At the r2SCAN+rVV10 level, one He atom in porous OSG (SiCOH) with CH3/Si = 2/3 (Si27C18O45H54 cell) (at one cell's lowest site, centred 2.83 Å from the nearest atom of the undisturbed glass, closest contact He to H 2.83 Å, at rest) (remark: the glass is a bond-switching model) shows a Bader atomic charge Q(He) of -0.01 e, a maximum displacement magnitude among the glass matrix atoms of 0.10 Å and a host strain energy of 0.00 eV.

According to r²SCAN, He hopping between interstitial positions in nickel monosilicide (NiSi) (Pnma, orthorhombic) (on the way He takes a site of Si and pushes that atom out, at the highest saddle for diffusion along [010], He next to 4 Ni and 3 Si, host Si displaced off the lattice sites) has a partial charge on helium from Bader analysis of -0.12 e and a Bader atomic volume of helium of 4.3 Å^3.

At the r2SCAN+rVV10 level, one He atom in a-Zr2Al2O7 (at one cell's bottleneck, in a ring of 2 Al, 2 Zr and 4 O atoms, centred 1.34 Å from the nearest atom of the undisturbed glass, closest contact He to Al 1.83 Å, at the transition state) (remark: a learned potential made the glass; bonds of the glass change) shows a Bader atomic charge Q(He) of -0.06 e, a maximum displacement magnitude among the glass matrix atoms of 0.85 Å, a host strain energy of 0.52 eV and a residual E_strain (gas removed) of 0.15 eV.

According to r2SCAN+rVV10, one He atom in amorphous HfO2 (at one cell's bottleneck, in a ring of 5 Hf and 5 O atoms, centred 0.93 Å from the nearest atom of the undisturbed glass, closest contact He to Hf 1.95 Å, at the transition state) (remark: a learned potential made the glass; bonds of the glass change) has a Bader atomic charge Q(He) of -0.02 e, a maximum displacement magnitude among the glass matrix atoms of 1.38 Å and a host strain energy of 0.55 eV.